Simulation summary

We ran r2SCAN meta-GGA on NaCuSn3 (I4mm) and found that its density is 5.86 g/cm³, its cohesive energy is 3.01 eV/atom and its states at Fermi level is 0.237 per eV per atom.
When Cu16Cd7FeO32 (I-4) is calculated with r2SCAN+U, the density is 6.70 g/cm³, the energy above competing phases is 23 meV/atom and the states at Fermi level is 0.11 per eV per atom.
We ran r2SCAN+rVV10 on RhZnB$_{4}$C$_{16}$N$_{16}$ (C2/m, #12) and found that its volume is 14.8 Å³ per atom.
We ran r2SCAN meta-GGA on Mg13Ag3 (P-6m2) and found that its volume is 20.3 Å³ per atom.
When W$_{2}$LaRbO$_{8}$ (C2/m, #12) is calculated with DD-r2SCANH with spin-orbit coupling, the calculated band gap is 6.28 eV.
We ran r2SCAN+U+rVV10 on V$_{2}$NiO$_{6}$ (P$\bar{1}$, #2) and found that its formation energy is -2.09 eV per atom.
We ran r2SCAN meta-GGA on Pd5Cd3 (Cmmm) and found that its volume is 16.4 Å³ per atom.
We ran r2SCAN+rVV10 on Ti$_{2}$ON$_{2}$ (Cmc2$_{1}$, #36) and found that its net magnetic moment is 0.00 μB per atom.
We ran r2SCAN meta-GGA on the (100) surface of Ni2GeO4 (Fd-3m) (remark: may be polar) and found that its surface energy is 1.51 J/m².
When Li2AuGa (F-43m) is calculated with r2SCAN meta-GGA, the shear modulus is 33 GPa and the Young's modulus is 85 GPa.
We ran r2SCAN meta-GGA on MgCd4O5 (P3m1) and found that its electrons' distance to the next band at their edge is 0.72 eV, its holes' least distance to the next band, among the states near their edge is 0.00 eV, its hole mass in the lightest direction is 1.48 mₑ, its distance from the holes' edge to the other spin's is 0.00 eV and its holes' distance to the next band at their edge is 0.00 eV.
We ran r2SCAN's harmonic phonons, and in part a learned potential's expansion of a structure that it relaxed and DFT didn't on ZnAlAsSe (R3m) and found that its zero-point shift of the gap, with r2SCAN's phonons is -100 meV, its shift of the gap at 300 K from the static crystal's, with r2SCAN's phonons is -207 meV and its change of the gap with temperature near 300 K, with r2SCAN's phonons is -0.528 meV/K.
When the (010) surface of Ba2OBr2 (Ibam) is calculated with HSE06, as a correction to r2SCAN, the electron affinity by HSE06 is 1.39 eV and the ionisation energy by HSE06 at the most stable face is 6.01 eV.
We ran r2SCAN meta-GGA on a (11$\bar{1}$) slab of Ga$_{2}$Ag$_{2}$Se$_{3}$S (C2, #5) and found that its surface energy is 0.38 J/m².
When a (101) slab of Ni$_{2}$Co$_{2}$MgY (Imm2, #44) is calculated with r2SCAN meta-GGA, the surface energy is 1.78 J/m².
When α-MoO$_{3}$ is calculated with r2SCAN+D4, the bulk modulus is 54 GPa.